Within GGA-PBEsol, Br5InTl4 (I4/m, tetragonal) is found to have an electron effective mass m* of 0.28 m0.
Within GAM, Ba6Mo3O18W (R3, rhombohedral) is found to have an electron effective mass m* of 3.90 m0.
Br5CdClRbSb (P1, triclinic) was studied in r²SCAN, where its electron effective mass m* equals 1.14 m0.
Ag2GeHgSe2Te2 (Fmm2, orthorhombic) was studied in HSE06 (remark: doubtful: the gap is so narrow that the bands may be inverted), where its electron effective mass m* equals 0.05 m0.
Within r2SCAN+rVV10, As2CsO8Ta (C2/m, monoclinic) (remark: doubtful) is found to have an electron effective mass m* of 1.00 m0.
A 2D slab of I6InLu (C2, monoclinic) (2L) was studied in rev-vdW-DF2 (remark: doubtful), where its electron effective mass m* equals 1.05 m0.
Within PBEsol+D3, a sheet of In4Al3GaS6Se2 is found to have an electron effective mass m* of 0.28 m0.
Ca3MgF8 (Pm-3m) was studied in LDA, where its electron effective mass m* equals 0.58 m0.